Relaxed structures from a DFT study of an N vacancy near the interface of Si3N4 on the polar faces of Al0.25Ga0.75N

They can include metastable forms and reference structures, such as a clean host or a free molecule. Learned potentials proposed many of the starting structures, and made any amorphous part.

A reaction's end (Al20Ga55H23N145Si50, charge +1), relaxed in r2SCAN:
293
Lattice="11.4786 0 0 -0.4415 11.4701 0 -0.3003 -0.2072 23.7841" pbc="T T T"
H 7.278 10.308 0.026
N 10.196 1.205 0.477
N 0.041 6.635 0.543
N 9.172 4.412 0.685
N 6.989 1.983 0.786
N 3.83 2.719 0.839
N 0.748 3.529 0.839
N 6.089 5.03 0.774
N 2.126 8.901 0.84
N 10.562 9.684 0.822
N 4.301 11.085 0.781
N 1.635 0.42 0.944
N 3.101 5.809 0.947
N 8.303 7.372 0.927
N 5.245 8.046 0.913
N 7.468 10.424 1.011
Ga 8.74 2.501 1.244
Ga 10.14 7.861 1.334
Al 9.25 10.97 1.314
Ga 6.536 0.28 1.423
Ga 3.357 0.898 1.439
Al 0.405 1.683 1.353
Ga 5.687 3.191 1.4
Ga 10.95 4.877 1.402
Ga 1.792 7.053 1.374
Al 0.84 10.191 1.411
Ga 2.578 4.102 1.457
Ga 7.834 5.574 1.452
Al 4.763 6.273 1.453
Ga 6.986 8.634 1.548
Ga 3.902 9.334 1.495
N 9.229 10.937 3.234
N 0.36 1.756 3.27
N 8.792 2.516 3.254
N 10.966 4.847 3.316
N 10.104 7.843 3.296
N 0.863 10.077 3.323
N 6.529 0.205 3.372
N 3.492 0.955 3.385
N 5.663 3.322 3.36
N 2.577 4.057 3.405
N 7.827 5.547 3.376
N 4.826 6.33 3.376
N 1.737 7.113 3.373
N 3.899 9.321 3.422
N 6.95 8.613 3.458
Ga 1.686 0.445 3.915
Ga 10.1 1.242 3.937
Ga 6.999 2.013 3.926
Al 3.043 5.829 3.921
Ga 10.55 9.649 3.928
Ga 3.903 2.754 3.985
Ga 0.807 3.518 3.962
Ga 9.204 4.286 3.952
Al 6.088 5.056 3.975
Ga -0.03 6.611 3.991
Ga 8.335 7.343 3.979
Al 5.218 8.079 4.015
Al 2.139 8.857 3.994
Ga 7.458 10.434 3.968
Ga 4.346 11.144 4.032
N 1.698 0.457 5.892
N 10.103 1.224 5.893
N 6.992 1.953 5.9
N 3.897 2.748 5.929
N 0.78 3.542 5.921
N 9.256 4.298 5.908
N 6.11 5.041 5.865
N 3.001 5.842 5.851
N -0.027 6.558 5.947
N 8.34 7.357 5.922
N 5.196 8.128 5.899
N 2.169 8.85 5.9
N 10.542 9.647 5.884
N 7.427 10.452 5.925
N 4.373 11.127 5.987
Al 6.551 0.21 6.526
Ga 0.391 1.734 6.55
Ga 8.765 2.492 6.503
Ga 5.672 3.252 6.524
Ga 2.575 4.049 6.519
Al 10.99 4.8 6.516
Ga 7.877 5.554 6.497
Ga 4.774 6.318 6.511
Al 1.726 7.094 6.489
Ga 10.118 7.871 6.531
Ga 6.981 8.641 6.504
Al 3.897 9.365 6.522
Ga 0.838 10.143 6.544
Ga 9.217 10.913 6.534
Ga 3.458 0.96 6.558
N 6.543 0.211 8.435
N 11.004 4.788 8.418
N 7.832 5.548 8.447
N 1.733 7.094 8.385
N 3.928 9.325 8.418
N 3.431 0.995 8.527
N 0.428 1.693 8.525
N 8.764 2.49 8.45
N 5.635 3.272 8.486
N 2.62 4.003 8.486
N 4.828 6.312 8.476
N 10.11 7.906 8.486
N 6.953 8.62 8.462
N 0.856 10.186 8.525
N 9.222 10.908 8.491
Ga 9.215 4.294 9.001
Al 6.097 5.02 9.029
Ga -0.028 6.599 9.017
Ga 8.322 7.355 9.011
Al 5.223 8.084 9.021
Ga 10.101 1.228 9.097
Ga 6.985 1.992 9.085
Al 3.904 2.748 9.099
Ga 0.853 3.507 9.122
Ga 3.025 5.81 9.09
Ga 2.162 8.853 9.114
Ga 7.437 10.412 9.072
Ga 4.317 11.131 9.065
Al 1.729 0.448 9.165
Ga 10.572 9.695 9.178
N 9.218 4.287 10.933
N 6.109 4.982 10.926
N 5.216 8.078 10.919
N 10.086 1.279 11.043
N 3.907 2.756 11.003
N 2.969 5.84 11.045
N -0.009 6.644 10.952
N 8.348 7.365 10.957
N 7.446 10.412 11.045
N 4.277 11.042 11.011
N 1.701 0.447 11.093
N 7.048 1.975 11.065
N 0.827 3.486 11.127
N 2.192 8.799 11.091
N 10.576 9.753 11.217
Ga 10.989 4.858 11.505
Ga 7.854 5.547 11.476
Ga 6.971 8.615 11.513
Ga 6.473 0.165 11.595
Al 8.803 2.551 11.561
Ga 5.668 3.212 11.634
Ga 4.785 6.264 11.561
Ga 10.131 7.913 11.565
Al 3.938 9.266 11.611
Ga 3.486 0.961 11.715
Al 0.365 1.696 11.651
Al 1.677 7.069 11.688
Ga 2.608 4.048 11.776
Ga 9.149 11.023 11.757
Ga 0.969 10.121 11.873
H 0.244 1.484 13.228
H 3.737 1.112 13.291
N 6.122 -0.006 13.432
N 8.995 2.909 13.365
N 10.809 5.216 13.433
N 8.056 5.665 13.428
N 6.992 8.26 13.447
N 5.032 6.099 13.462
N 9.942 7.82 13.52
N 2.942 4.289 13.648
N 1.371 7.168 13.566
N 4.09 8.68 13.571
N 5.574 3.139 13.741
Si 8.357 7.296 13.66
N 9.058 -0.016 13.799
N 1.605 9.83 13.822
Si 9.201 4.521 13.892
H 0.002 4.551 13.862
H 6.543 3.403 13.957
H 4.283 9.619 13.961
Si -0.23 6.848 14.137
Si 5.501 7.597 14.075
Si 4.535 4.653 14.213
H 0.47 2.621 14.287
Si 2.405 8.341 14.327
H 9.354 10.956 14.351
Si 5.63 1.336 14.458
Si 6.996 11.189 14.487
Si 8.88 1.705 14.561
N 0.563 3.379 14.978
N 7.295 1.387 15.138
Si 2.168 3.912 15.117
Si 0.919 10.588 15.122
N 1.538 0.788 15.389
N 9.285 4.331 15.551
N 10.692 10.62 15.554
N 3.357 2.74 15.704
N 4.687 0.459 15.773
N 10.119 1.823 15.777
N 5.81 7.634 15.779
N 6.677 10.164 15.792
N 4.617 4.866 15.94
N 10.995 6.849 15.871
Si 10.653 3.442 16.021
N 2.879 8.031 15.998
Si -0.085 0.787 16.152
Si 3.035 1.175 16.15
H 9.116 5.114 16.165
N 1.882 5.286 16.23
H 7.288 4.097 16.289
H 6.739 4.594 16.279
Si 7.18 8.587 16.323
Si 9.686 7.678 16.765
Si 4.449 7.916 16.76
N 1.318 9.988 16.755
Si 5.311 10.856 16.782
H 6.383 2.101 16.945
Si 4.489 3.37 16.853
Si 0.435 5.785 17.005
Si 3.371 5.429 17.055
Si -0.326 10.191 17.181
N 4.296 9.562 17.384
N 11.049 4.229 17.463
Si 2.555 9.143 17.462
N 5.641 2.374 17.593
N 2.598 1.358 17.794
H 6.734 6.109 17.778
N 10.293 8.939 17.821
N -0.123 0.311 17.878
N 9.324 6.467 17.921
N 6.856 0.135 18.035
N 3.429 4.029 18.049
N 4.048 6.709 17.957
N 7.104 8.778 18.037
H 2.068 0.609 18.213
N 0.568 6.774 18.434
H 8.737 2.13 18.511
Si 7.883 6.002 18.686
Si 2.641 2.742 18.8
Si 7.374 10.381 18.76
Si 10.041 3.894 18.904
Si 5.893 1.284 19.011
N 9.643 2.211 18.968
N 8.329 4.432 19.189
Si 10.527 6.536 19.209
N 2.113 8.851 19.193
Si 10.368 0.697 19.287
N 8.973 10.695 19.38
Si 10.095 9.318 19.527
Si 6.499 8.134 19.605
Si 4.26 6.285 19.682
N 4.961 -0.053 19.806
N 1.261 3.032 19.82
Si 1.58 7.278 19.796
N 10.898 5.001 19.919
N 3.784 2.322 19.988
N 5.408 4.909 20.017
N 2.539 5.869 20.115
N 7.483 6.866 20.145
N 4.885 7.933 20.13
N 6.38 2.48 20.233
N 9.874 7.784 20.172
N 6.629 9.769 20.185
Si 7.097 4.041 20.304
N 2.131 0.326 20.367
Si 1.716 10.07 20.441
Si 1.096 4.664 20.462
N -0.032 9.895 20.466
Si 4.876 3.382 20.619
Si 3.762 0.756 20.654
Si 4.77 9.749 20.667
Si 1.117 1.604 20.917
N 10.98 0.942 21.006
H -0.383 10.716 20.979
Si 8.688 7.386 21.347
N 0.689 7.379 21.416
H 0.153 8.247 21.384
N 3.13 9.886 21.536
Si 7.252 10.114 21.787
N 8.354 0.301 22.021
N 7.342 4.321 22.038
N 0.756 4.837 22.175
N 9.538 6.04 22.227
N 8.207 8.77 22.186
N 4.065 0.952 22.332
N 4.5 3.658 22.276
N 5.521 10.16 22.268
H 7.552 0.848 22.358
Si 9.798 1.265 22.383
N 1.663 2.308 22.397
N 10.101 3.044 22.38
H 5.473 6.147 22.399
Si -0.171 6.252 22.507
Si 8.951 4.411 22.695
Si 5.76 4.756 22.805
Si 4.041 10.839 22.818
Si 3.417 2.422 22.903
Si 0.363 3.359 22.899
H 1.903 8.675 23.603
H 10.208 9.453 23.582
H 7.942 7.318 23.7
H 4.975 7.896 23.677

A reaction's end (Al20Ga55H23N145Si50, charge +1), relaxed in r2SCAN:
293
Lattice="11.4786 0 0 -0.4415 11.4701 0 -0.3003 -0.2072 23.7841" pbc="T T T"
H 7.281 10.307 0.011
N 10.205 1.195 0.476
N 0.054 6.622 0.547
N 9.181 4.402 0.682
N 7.001 1.975 0.78
N 3.849 2.711 0.829
N 0.762 3.512 0.842
N 6.104 5.023 0.764
N 2.132 8.891 0.838
N 10.569 9.673 0.818
N 4.325 11.071 0.768
N 1.645 0.41 0.937
N 3.109 5.797 0.944
N 8.311 7.364 0.92
N 5.25 8.035 0.907
N 7.476 10.415 0.996
Ga 8.748 2.494 1.245
Ga 10.147 7.85 1.332
Al 9.255 10.959 1.31
Ga 6.551 0.272 1.424
Ga 3.37 0.887 1.425
Al 0.413 1.67 1.356
Ga 5.7 3.184 1.396
Ga 10.96 4.861 1.402
Al 4.771 6.262 1.448
Ga 1.801 7.042 1.377
Al 0.845 10.181 1.408
Ga 2.59 4.089 1.455
Ga 7.844 5.566 1.45
Ga 6.992 8.626 1.54
Ga 3.908 9.324 1.489
N 9.225 10.929 3.23
N 0.356 1.745 3.27
N 8.789 2.508 3.254
N 10.963 4.836 3.314
N 10.099 7.834 3.293
N 0.857 10.069 3.32
N 6.527 0.198 3.37
N 3.489 0.946 3.375
N 5.661 3.314 3.355
N 2.573 4.047 3.403
N 7.823 5.54 3.372
N 4.822 6.321 3.372
N 1.732 7.104 3.372
N 6.945 8.605 3.45
N 3.893 9.313 3.416
Ga 1.682 0.436 3.914
Ga 10.095 1.232 3.939
Ga 6.995 2.005 3.927
Al 3.037 5.82 3.921
Ga 10.544 9.641 3.927
Ga 3.899 2.745 3.981
Ga 0.802 3.509 3.964
Ga 9.199 4.278 3.952
Al 6.084 5.049 3.973
Ga -0.037 6.601 3.99
Ga 8.328 7.335 3.976
Al 5.211 8.071 4.01
Al 2.131 8.848 3.992
Ga 7.453 10.425 3.967
Ga 4.34 11.136 4.027
N 2.98 5.836 5.85
N 1.68 0.451 5.891
N 10.086 1.216 5.894
N 6.976 1.947 5.899
N 3.88 2.741 5.926
N 0.76 3.535 5.922
N 9.24 4.291 5.906
N 6.093 5.033 5.861
N -0.047 6.55 5.945
N 8.322 7.35 5.917
N 5.177 8.122 5.893
N 2.147 8.844 5.897
N 10.523 9.641 5.882
N 7.41 10.444 5.924
N 4.355 11.121 5.981
Al 6.532 0.203 6.523
Ga 8.748 2.487 6.505
Ga 5.654 3.245 6.522
Ga 2.554 4.041 6.517
Al 10.97 4.794 6.522
Ga 7.86 5.548 6.495
Ga 4.754 6.31 6.507
Al 1.702 7.088 6.492
Ga 10.098 7.865 6.532
Ga 6.962 8.633 6.502
Al 3.874 9.358 6.516
Ga 0.816 10.138 6.547
Ga 9.2 10.906 6.539
Ga 3.438 0.954 6.556
Ga 0.372 1.729 6.555
N 6.513 0.204 8.431
N 10.971 4.786 8.425
N 7.803 5.541 8.441
N 1.692 7.09 8.388
N 3.89 9.321 8.409
N 3.396 0.99 8.524
N 0.396 1.692 8.533
N 8.737 2.487 8.451
N 5.606 3.266 8.483
N 2.586 3.996 8.484
N 4.793 6.304 8.469
N 10.078 7.902 8.483
N 6.919 8.612 8.456
N 0.817 10.185 8.53
N 9.194 10.902 8.497
Ga 9.181 4.292 9.015
Al 6.069 5.016 9.023
Ga -0.071 6.598 9.037
Ga 8.291 7.348 9.013
Al 5.184 8.078 9.011
Ga 10.067 1.224 9.106
Ga 6.958 1.987 9.081
Al 3.872 2.744 9.094
Ga 0.818 3.507 9.131
Ga 2.985 5.805 9.084
Ga 2.122 8.852 9.111
Ga 7.407 10.402 9.068
Ga 4.283 11.125 9.053
Al 1.694 0.446 9.171
Ga 10.535 9.68 9.193
N 9.169 4.287 10.947
N 6.072 4.98 10.916
N 8.302 7.361 10.946
N 5.153 8.073 10.902
N 3.867 2.752 10.998
N 2.911 5.835 11.037
N -0.073 6.645 10.975
N 7.406 10.4 11.036
N 4.231 11.038 10.999
N 1.661 0.449 11.11
N 10.043 1.279 11.055
N 7.013 1.967 11.058
N 0.782 3.49 11.139
N 2.132 8.804 11.087
N 10.524 9.735 11.24
Ga 10.935 4.859 11.529
Ga 7.808 5.562 11.502
Ga 4.733 6.252 11.53
Ga 6.916 8.597 11.504
Ga 6.436 0.154 11.569
Al 8.76 2.555 11.579
Ga 5.636 3.209 11.617
Ga 10.052 7.899 11.632
Al 3.878 9.261 11.594
Ga 3.456 0.961 11.703
Al 0.321 1.702 11.662
Al 1.623 7.071 11.685
Ga 2.568 4.047 11.781
Ga 9.104 11.015 11.753
Ga 0.909 10.119 11.882
H 0.186 1.51 13.239
H 3.783 1.123 13.294
N 6.079 -0.033 13.4
N 8.931 2.918 13.394
N 7.971 5.667 13.446
N 4.948 6.083 13.429
N 6.872 8.25 13.401
N 10.736 5.217 13.464
N 1.31 7.18 13.554
N 9.845 7.793 13.599
N 3.977 8.685 13.555
N 5.557 3.12 13.703
N 2.927 4.244 13.654
N 9.024 -0.026 13.81
Si 8.228 7.301 13.801
N 1.512 9.851 13.846
H 6.529 3.365 13.923
Si 9.114 4.535 13.929
H -0.064 4.555 13.886
H 4.203 9.615 13.947
Si 5.376 7.596 14.011
Si 4.534 4.62 14.199
Si -0.275 6.84 14.163
H 0.406 2.671 14.291
Si 2.305 8.361 14.341
Si 5.554 1.307 14.411
H 9.31 10.946 14.364
Si 6.944 11.175 14.456
Si 8.824 1.699 14.575
N 0.52 3.412 14.998
N 7.233 1.355 15.119
Si 2.162 3.868 15.122
Si 0.886 10.66 15.146
N 1.492 0.87 15.369
H 7.934 7.581 15.485
N 9.182 4.361 15.606
N 3.379 2.716 15.704
N 5.587 7.625 15.724
N 6.597 10.136 15.744
N 10.688 10.662 15.669
N 4.648 0.424 15.76
N 10.06 1.852 15.793
N 4.73 4.81 15.927
N -0.304 6.807 15.914
Si 10.588 3.477 16.03
N 2.738 8.077 16.036
H 9.311 8.593 16.047
Si -0.115 0.855 16.179
Si 3.012 1.161 16.152
H 9.088 5.187 16.185
N 1.977 5.218 16.255
Si 6.911 8.548 16.259
Si 4.563 3.316 16.825
Si 4.301 7.912 16.752
N 1.407 10.194 16.795
Si 5.277 10.851 16.776
H 6.449 2.033 16.882
Si 10.124 7.768 16.917
Si 3.474 5.362 17.049
Si 0.543 5.714 17.033
Si -0.224 10.327 17.29
N 4.275 9.55 17.404
N 5.731 2.335 17.549
N 11.064 4.214 17.471
Si 2.526 9.211 17.498
H 6.867 6.085 17.651
N 2.642 1.357 17.803
N -0.088 0.435 17.93
N 9.448 6.563 17.931
N 4.051 6.685 17.947
N 7.147 8.729 17.948
N 6.897 0.092 18.003
N 10.665 8.985 18.029
N 3.542 3.989 18.053
H 2.162 0.603 18.265
N 0.652 6.705 18.468
H 8.702 2.165 18.605
Si 7.985 6.052 18.613
Si 7.443 10.345 18.705
Si 2.704 2.737 18.801
Si 10.068 3.894 18.919
Si 5.967 1.274 18.988
N 9.623 2.227 19.028
N 8.382 4.479 19.151
N 2.098 8.868 19.224
Si 10.376 0.725 19.325
Si 10.603 6.52 19.261
N 9.038 10.672 19.373
Si 6.528 8.115 19.56
Si 4.295 6.27 19.674
Si 10.219 9.337 19.655
N 5.019 -0.054 19.794
N 1.322 3.033 19.819
Si 1.639 7.263 19.822
N 10.94 4.974 19.946
N 3.836 2.313 19.993
N 5.454 4.914 20.005
N 2.602 5.855 20.146
N 7.539 6.873 20.086
N 4.92 7.926 20.1
N 6.686 9.744 20.132
N 6.444 2.5 20.19
N 9.947 7.778 20.22
Si 7.136 4.087 20.264
N 2.179 0.322 20.361
Si 1.148 4.651 20.481
Si 1.754 10.072 20.504
Si 3.814 0.75 20.646
Si 4.934 3.374 20.605
Si 4.818 9.746 20.642
N 0.022 9.893 20.691
Si 1.161 1.602 20.91
N 11.017 0.953 21.016
H -0.311 10.727 21.186
Si 8.722 7.372 21.339
N 0.75 7.347 21.439
H 0.244 8.235 21.439
N 3.188 9.878 21.54
Si 7.297 10.101 21.751
N 8.395 0.289 21.995
N 7.373 4.335 22.014
N 0.793 4.819 22.19
N 9.566 6.026 22.226
N 8.232 8.755 22.17
N 5.575 10.159 22.232
H 7.585 0.828 22.326
N 4.112 0.944 22.324
N 4.545 3.647 22.261
Si 9.825 1.265 22.39
N 1.698 2.298 22.395
N 10.125 3.038 22.387
H 5.496 6.145 22.391
Si -0.14 6.232 22.517
Si 8.974 4.402 22.692
Si 5.791 4.754 22.795
Si 4.095 10.832 22.808
Si 3.454 2.415 22.892
Si 0.391 3.341 22.904
H 1.906 8.659 23.601
H 10.217 9.441 23.578
H 7.951 7.306 23.693
H 4.978 7.879 23.67

A reaction's end (Al20Ga55H23N145Si50, charge +1), relaxed in HSE06:
293
Lattice="11.4786 0 0 -0.4415 11.4701 0 -0.3003 -0.2072 23.7841" pbc="T T T"
H 7.305 10.3 0.031
N 10.198 1.206 0.478
N 0.04 6.636 0.538
N 9.172 4.413 0.684
N 6.992 1.983 0.808
N 3.831 2.719 0.836
N 0.751 3.53 0.836
N 6.09 5.03 0.773
N 2.125 8.903 0.85
N 10.564 9.684 0.835
N 4.303 11.082 0.776
N 8.306 7.374 0.932
N 5.247 8.045 0.924
N 1.637 0.419 0.961
N 3.101 5.811 0.971
N 7.473 10.421 1.017
Ga 8.744 2.502 1.246
Ga 10.141 7.861 1.34
Al 9.254 10.972 1.324
Ga 6.539 0.274 1.423
Ga 3.363 0.898 1.438
Al 0.407 1.683 1.355
Ga 5.687 3.193 1.401
Ga 10.951 4.877 1.398
Ga 1.788 7.055 1.377
Al 0.84 10.192 1.426
Ga 2.579 4.098 1.46
Ga 7.834 5.575 1.451
Al 4.765 6.272 1.461
Ga 3.902 9.332 1.499
Ga 6.989 8.632 1.556
N 9.231 10.935 3.244
N 0.361 1.757 3.274
N 8.796 2.516 3.257
N 10.966 4.847 3.313
N 10.104 7.84 3.303
N 0.864 10.075 3.335
N 6.531 0.201 3.374
N 3.497 0.954 3.386
N 5.664 3.321 3.362
N 2.577 4.054 3.407
N 7.829 5.546 3.376
N 4.83 6.328 3.384
N 1.734 7.113 3.376
N 3.901 9.32 3.426
N 6.953 8.611 3.465
Ga 1.69 0.446 3.912
Ga 10.102 1.241 3.938
Ga 7.001 2.01 3.921
Al 3.043 5.828 3.916
Ga 10.551 9.645 3.933
Ga 3.905 2.753 3.986
Ga 0.806 3.52 3.962
Ga 9.206 4.285 3.953
Al 6.091 5.054 3.979
Ga -0.03 6.608 3.995
Ga 8.334 7.339 3.984
Al 5.219 8.078 4.019
Al 2.143 8.853 3.998
Ga 7.457 10.433 3.972
Ga 4.348 11.142 4.034
N 3.002 5.838 5.849
N 1.7 0.455 5.891
N 10.104 1.22 5.894
N 6.993 1.95 5.898
N 3.898 2.744 5.93
N 0.781 3.539 5.92
N 9.256 4.295 5.91
N 6.113 5.037 5.87
N 8.34 7.354 5.928
N 5.199 8.125 5.904
N 2.17 8.847 5.902
N 10.542 9.642 5.89
N 7.428 10.447 5.93
N -0.028 6.556 5.951
N 4.373 11.124 5.988
Al 6.552 0.207 6.527
Ga 0.393 1.731 6.548
Ga 8.765 2.487 6.501
Ga 5.672 3.246 6.522
Ga 2.575 4.046 6.516
Al 10.992 4.796 6.516
Ga 7.878 5.552 6.501
Ga 4.774 6.315 6.507
Al 1.729 7.09 6.488
Ga 10.117 7.868 6.538
Ga 6.982 8.638 6.509
Al 3.899 9.361 6.522
Ga 0.84 10.141 6.542
Ga 9.218 10.91 6.535
Ga 3.458 0.958 6.558
N 6.544 0.206 8.436
N 8.764 2.482 8.447
N 11.006 4.782 8.417
N 1.735 7.089 8.384
N 3.929 9.322 8.418
N 3.432 0.99 8.526
N 0.428 1.689 8.523
N 5.636 3.266 8.483
N 2.621 4 8.483
N 7.833 5.544 8.455
N 4.826 6.307 8.471
N 10.108 7.9 8.496
N 6.956 8.614 8.471
N 0.857 10.18 8.522
N 9.221 10.903 8.492
Ga 9.219 4.283 8.994
Al 6.093 5.015 9.024
Ga -0.025 6.592 9.013
Ga 8.321 7.35 9.024
Al 5.221 8.078 9.018
Ga 10.102 1.222 9.094
Ga 6.985 1.989 9.083
Al 3.903 2.745 9.097
Ga 0.857 3.5 9.118
Ga 3.025 5.806 9.09
Ga 2.163 8.848 9.11
Ga 7.437 10.41 9.072
Ga 4.319 11.125 9.063
Al 1.729 0.444 9.161
Ga 10.573 9.693 9.178
N 9.224 4.273 10.924
N 6.101 4.972 10.92
N -0.006 6.633 10.948
N 5.211 8.069 10.915
N 10.087 1.27 11.038
N 3.905 2.75 11.002
N 2.968 5.835 11.045
N 8.346 7.357 10.987
N 7.445 10.409 11.046
N 4.28 11.034 11.01
N 1.701 0.439 11.087
N 7.046 1.97 11.062
N 0.829 3.482 11.12
N 2.188 8.794 11.088
N 10.577 9.75 11.214
Ga 10.991 4.849 11.503
Ga 7.85 5.516 11.454
Ga 6.956 8.618 11.508
Ga 6.473 0.162 11.598
Al 0.366 1.692 11.641
Al 8.805 2.54 11.555
Ga 5.665 3.203 11.632
Ga 4.784 6.257 11.564
Ga 10.149 7.91 11.557
Al 3.934 9.256 11.606
Ga 3.485 0.953 11.707
Al 1.678 7.063 11.69
Ga 2.608 4.043 11.776
Ga 9.149 11.018 11.757
Ga 0.97 10.117 11.872
H 0.253 1.48 13.219
H 3.725 1.101 13.287
N 6.127 0.003 13.437
N 9.001 2.898 13.358
N 10.808 5.209 13.431
N 8.052 5.637 13.399
N 6.986 8.244 13.439
N 5.036 6.086 13.463
Si 8.349 7.269 13.549
N 9.931 7.802 13.505
N 1.359 7.171 13.567
N 4.086 8.666 13.569
N 5.571 3.131 13.746
N 2.937 4.29 13.65
N 9.06 -0.017 13.804
N 1.604 9.828 13.822
H -0.003 4.547 13.867
Si 9.203 4.51 13.879
H 6.535 3.401 13.961
H 4.282 9.603 13.957
Si -0.243 6.843 14.135
Si 5.502 7.584 14.076
Si 4.528 4.643 14.217
H 0.476 2.622 14.303
Si 2.401 8.339 14.326
H 9.354 10.96 14.358
Si 5.64 1.342 14.465
Si 6.997 11.194 14.493
Si 8.888 1.703 14.561
N 0.564 3.382 14.987
N 7.303 1.388 15.141
Si 2.167 3.923 15.125
Si 0.925 10.588 15.125
N 1.546 0.787 15.393
N 9.274 4.322 15.54
N 10.701 10.626 15.553
N 3.356 2.75 15.704
N 4.693 0.472 15.773
N 10.128 1.824 15.773
N 5.817 7.637 15.778
N 6.681 10.165 15.796
N 4.607 4.87 15.942
N 10.974 6.849 15.867
Si 10.648 3.445 16.018
N 2.882 8.031 15.996
H 9.114 5.111 16.147
Si -0.075 0.789 16.153
Si 3.042 1.184 16.151
N 1.872 5.291 16.238
H 7.287 4.127 16.337
H 6.734 4.622 16.323
Si 7.191 8.588 16.328
Si 9.668 7.687 16.765
Si 4.456 7.922 16.756
N 1.319 9.986 16.753
Si 5.315 10.861 16.781
H 6.369 2.094 16.944
Si 4.482 3.376 16.857
Si 0.417 5.792 17.003
Si 3.363 5.436 17.057
Si -0.324 10.193 17.18
N 4.293 9.566 17.371
N 11.033 4.243 17.457
Si 2.558 9.139 17.454
N 5.63 2.373 17.591
N 2.598 1.37 17.792
H 6.731 6.129 17.79
N 10.289 8.945 17.818
N -0.12 0.313 17.875
N 9.324 6.474 17.925
N 6.845 0.141 18.037
N 4.046 6.717 17.955
N 7.098 8.787 18.042
N 3.431 4.038 18.056
H 2.071 0.62 18.212
N 0.563 6.782 18.428
H 8.729 2.143 18.553
Si 7.885 6.014 18.693
Si 2.646 2.747 18.804
Si 7.368 10.388 18.759
Si 10.039 3.907 18.901
Si 5.879 1.294 19.011
N 9.652 2.223 18.966
N 8.33 4.443 19.196
Si 10.526 6.548 19.21
N 2.116 8.852 19.186
Si 10.372 0.704 19.285
N 8.971 10.705 19.373
Si 10.092 9.327 19.518
Si 6.498 8.142 19.603
Si 4.258 6.293 19.677
N 4.963 -0.05 19.807
N 1.268 3.042 19.823
Si 1.576 7.281 19.785
N 10.902 5.01 19.915
N 3.791 2.318 19.986
N 5.405 4.918 20.028
N 2.536 5.877 20.108
N 7.481 6.872 20.15
N 4.884 7.942 20.125
N 6.378 2.494 20.225
N 9.869 7.796 20.173
N 6.629 9.776 20.186
Si 7.09 4.058 20.305
N 2.13 0.332 20.359
Si 1.718 10.075 20.427
Si 1.097 4.675 20.459
N -0.029 9.902 20.451
Si 4.877 3.383 20.619
Si 3.76 0.75 20.657
Si 4.773 9.758 20.662
Si 1.121 1.613 20.913
N 10.984 0.946 21.005
H -0.376 10.721 20.964
Si 8.684 7.393 21.346
N 0.678 7.376 21.398
H 0.138 8.239 21.358
N 3.133 9.902 21.523
Si 7.253 10.115 21.785
N 8.363 0.297 22.029
N 7.341 4.326 22.039
N 0.755 4.839 22.172
N 9.535 6.043 22.224
N 8.198 8.77 22.191
H 7.56 0.848 22.348
N 4.06 0.952 22.334
N 4.501 3.655 22.276
N 5.521 10.164 22.262
Si 9.805 1.265 22.386
N 1.663 2.311 22.396
N 10.102 3.044 22.386
H 5.462 6.145 22.401
Si -0.177 6.25 22.497
Si 8.951 4.413 22.695
Si 5.758 4.756 22.803
Si 4.043 10.841 22.812
Si 3.415 2.423 22.901
Si 0.362 3.36 22.897
H 1.894 8.685 23.614
H 10.214 9.459 23.597
H 7.949 7.326 23.707
H 4.979 7.888 23.689
